Q: What does GGA-PBEsol give for Al₂SSe₂ (space group C2/m)?
A: The bulk elastic modulus is 52 GPa.

Task: estimate the PET-OMat-S (machine-learned potential) result for NiCu4 (space group I4/m).
Answer: V/N 12 Å³/atom